Bi2 Ge1 Sb2 Te7 in P3m1, no. 156 | LDA (remark: doubtful: the gap is so narrow that the bands may be inverted) | conduction-band effective mass 0.10 m₀
Cu1 Ga1 I4 in I-4, no. 82 | GLLB-SC | conduction-band effective mass 0.76 m₀
Al1 Na3 P2 in C2/c, no. 15, -4.5% (001) biaxial strain, out-of-plane dimension fixed | r2SCAN | conduction-band effective mass 0.49 m₀
ordered MoS0.25Se1.75 in P3m1, no. 156 | PBE+D3(BJ) | conduction-band effective mass 0.59 m₀
KScAg4O4 in I-4m2 | r2SCAN | conduction-band effective mass 0.39 m₀
Ru1 Te1 Ti1 in F-43m, no. 216 | PBEsol | conduction-band effective mass 0.62 m₀
Nb1 O6 Sc1 Sr2 in Amm2, no. 38, +3% (010) biaxial strain, out-of-plane dimension fixed | WC | conduction-band effective mass 2.23 m₀
Al2 N4 Sc1 Y1 in Pmm2, no. 25, -3% (001) biaxial strain, out-of-plane dimension fixed | LDA (remark: doubtful) | conduction-band effective mass 0.31 m₀
ordered Hf0.25Zr0.75O2 in P-42m, no. 111 | TASK | conduction-band effective mass 0.91 m₀
ordered Hf0.75Zr0.25O2 in Cmmm, no. 65 | r2SCAN (remark: doubtful) | conduction-band effective mass 0.99 m₀
Li1 Na1 O6 Ta2 in R32, no. 155, uniaxial strain ∥ [1-100]: +4.5% | PBE | conduction-band effective mass 0.53 m₀
ordered ZrS1.25Se0.75, 2D sheet | PBEsol (remark: doubtful) | conduction-band effective mass 0.41 m₀
ordered Mg0.75Zn0.25Se in P3m1, no. 156 | PBEsol | conduction-band effective mass 0.16 m₀
cuprite red copper oxide, under biaxial strain of -1.2% in the (001) plane | PBEsol+D3(BJ) | conduction-band effective mass 0.91 m₀; vs measured: unstrained Cu2O (Pn-3m): electron mass = 1 m_e
Bi1 Ca2 Nb1 O6 in Amm2, no. 38 | r2SCAN+rVV10 | conduction-band effective mass 0.79 m₀
ordered Ge0.5Si0.5O2 in P-6m2, no. 187, at 2 GPa | r2SCAN | conduction-band effective mass 0.54 m₀
Ge3SiO8 in Cmmm, +1.5% biaxial strain in the (100) plane | AM05 | conduction-band effective mass 0.23 m₀
F1 K3 Te1 in Pm-3m, no. 221, under biaxial strain of -2.4% in the (001) plane | PBE+D3(BJ) | conduction-band effective mass 0.28 m₀
ordered InP0.2As0.8 in R3m, no. 160 | r2SCAN+D3(BJ) (remark: doubtful: the gap is so narrow that the bands may be inverted) | conduction-band effective mass 0.02 m₀
K6 Nb1 Se16 Ta1 in C2, no. 5 | PBE | conduction-band effective mass 1.08 m₀
α-divanadium pentoxide in Pmmn, no. 59, +3% (100) biaxial strain, out-of-plane dimension fixed | r2SCAN | conduction-band effective mass 2.94 m₀
Hf1 O6 Sn1 Sr2 in C2/m, no. 12, at 12 GPa | mBJ | conduction-band effective mass 0.54 m₀
Ge1 N4 Si2 in Pm, no. 6, under biaxial strain of -2% in the (001) plane | PBE | conduction-band effective mass 0.41 m₀
ordered Cd0.5Zn0.5Te in R3m, no. 160 | vdW-DF-cx+U | conduction-band effective mass 0.08 m₀
8H-SiC in P63mc, +1.5% biaxial strain in the (10-10) plane | PBEsol | conduction-band effective mass 0.38 m₀; vs measured: unstrained SiC (α, P63mc): electron mass = 0.6 m_e (averaged effective mass)
hafnium(IV) silicate in Fmmm, no. 69, under biaxial strain of +1.2% in the (100) plane | PBEsol | conduction-band effective mass 0.82 m₀
Cd5 S1 Se5 Zn1 in Cm, no. 8 | LAK | conduction-band effective mass 0.13 m₀
Cr2 Mg1 O8 Zn1 in P2, no. 3 | PBE | conduction-band effective mass 1.15 m₀
As4 Ge3 in P31c, no. 159 | r2SCAN | conduction-band effective mass 0.34 m₀
Al1 Cu4 In3 O8 in P2/m, no. 10, at 4 GPa | PBEsol | conduction-band effective mass 0.51 m₀
Lu1 O8 Ta2 Y1 in P2, no. 3, +2.4% (010) biaxial strain, out-of-plane dimension fixed | r2SCAN | conduction-band effective mass 2.05 m₀
Al1 Cd1 Cl1 S2 in P2/m, no. 10 | PBEsol+D3(BJ) | conduction-band effective mass 0.25 m₀